When the rhombohedral Ga2 In3 P2 Sb3 (112̄0) surface (#160) (thickness t = 6.5 Å) is calculated with LDA, the electron affinity χ is 4.6 eV. We ran r2SCANh on the (010) surface of CdPbAsP (Cc) (12.9 Å film) and found that its electron affinity χ is 4.5 eV. When the (001) surface of Ca2PN3 (Cmce) (11.2 Å film) is calculated with PBEsol, the electron affinity χ is 1.6 eV. We ran r2SCAN+D3(BJ) on a 2D slab of rhombohedral Hf1 S6 Sn1 Zr1 (#146) (layer count 3) and found that its electron affinity χ is 5.9 eV. When a 2D slab of monoclinic Hf3 S4 Se4 Ti1 (#8) (layer number N = 1) is calculated with HSE06+D3, the electron affinity χ is 5.1 eV. When the (110) facet of ceria (ceric oxide) (thickness t = 9.5 Å) is calculated with PBEsol, the electron affinity χ is 3.3 eV. Experimentally, CeO2 (Fm-3m) has an electron affinity of 4 eV (from conduction band minimum versus vacuum). We ran PBEsol on the tetragonal ordered Ga₀.₈Al₀.₂As (100) surface (#82) (thickness t = 13.5 Å) and found that its electron affinity χ is 3.7 eV. When the (11-20) surface of NaZr2AsTe2 (R-3m) (4.0 Å film) is calculated with rMS-RPBEl, the electron affinity χ is 3.9 eV. When a sheet of InRhF6 (C2/m) (3 layers) is calculated with LDA, the electron affinity χ is 6.0 eV. When a sheet of SnGeSe2 is calculated with PBEsol, the electron affinity χ is 3.5 eV. When the (010) surface of HgZnSSe (Pm) (10.1 Å film) is calculated with PBEsol, the electron affinity χ is 4.4 eV. When a sheet of Mg2MnI6 is calculated with PBEsol, the electron affinity χ is 4.0 eV. We ran HSE06 on the (110) facet of tetragonal magnesium carbodiimide (MgCN₂) (#122) (thickness t = 6.3 Å) and found that its electron affinity χ is 1.8 eV. We ran r2SCAN+rVV10 on the rhombohedral K4 Sb2 Zn1 (112̄0) surface (#166) (thickness t = 5.9 Å) and found that its electron affinity χ is 1.3 eV. When the (010) surface of Ag2Zn2TeO6 (C2/m) (9.2 Å film) is calculated with mBEEF, the electron affinity χ is 4.1 eV. When the (11-20) surface of CdCN2 (R-3m) (12.3 Å film) is calculated with sX-LDA, the electron affinity χ is 2.8 eV. When a 2D slab of monoclinic diindium trisulfide (In₂S₃) (#8) (layer count 3) is calculated with TPSS (remark: doubtful), the electron affinity χ is 4.9 eV. When the (100) surface of Pb2SeTe (Pmmn) (4.4 Å film) is calculated with HSE06, the electron affinity χ is 3.3 eV. We ran r2SCAN+rVV10 on the monoclinic Mn2 O8 Sn1 Sr2 (110) surface (#12) (thickness t = 15.5 Å) and found that its electron affinity χ is 3.3 eV. When the cubic Ag1 Cl6 Cs2 Ga1 (110) surface (#225) (thickness t = 14.3 Å) is calculated with vdW-DF3-opt2, the electron affinity χ is 5.2 eV. When the orthorhombic Br3 K1 Tl2 (010) surface (#71) (thickness t = 9.8 Å) is calculated with PBEsol, the electron affinity χ is 2.4 eV. We ran r2SCAN+rVV10 on a 2D slab of rhombohedral At2 Cd1 (#166) (layer count 2) and found that its electron affinity χ is 3.8 eV. When a sheet of AlPSiS (P3m1) (2 layers) is calculated with HLE16 (remark: doubtful), the electron affinity χ is 6.0 eV. When the orthorhombic Al2 Ga1 P3 (110) surface (#36) (thickness t = 7.6 Å) is calculated with HISS+SOC, the electron affinity χ is 3.6 eV. We ran r2SCAN on the (11-20) surface of Ca2Au2PSb (P3m1) (6.7 Å film) and found that its electron affinity χ is 3.2 eV. When the monoclinic B2 Ba2 Mg1 S6 (100) surface (#12) (thickness t = 9.9 Å) is calculated with HSE06, the electron affinity χ is 2.1 eV. When the tetragonal B2 C2 Sr1 (100) surface (#127) (thickness t = 10.8 Å) is calculated with HSE06, the electron affinity χ is 3.6 eV. When the (11-20) surface of RbMnVBr6 (P312) (6.7 Å film) is calculated with r2SCAN, the electron affinity χ is 5.3 eV. We ran optPBE-vdW on the orthorhombic Al2 As3 B1 (010) surface (#44) (thickness t = 17.1 Å) and found that its electron affinity χ is 4.2 eV. We ran r2SCAN on the orthorhombic Hf1 O8 Si1 Ti2 (010) surface (#35) (thickness t = 9.7 Å) and found that its electron affinity χ is 5.8 eV. When a 2D slab of Se8 Sn1 Ti2 Zr1 is calculated with HSE06, the electron affinity χ is 5.6 eV. We ran HISS+SOC on the rhombohedral Ge3 Se3 Sn1 Te1 (112̄0) surface (#160) (thickness t = 10.1 Å) and found that its electron affinity χ is 3.9 eV.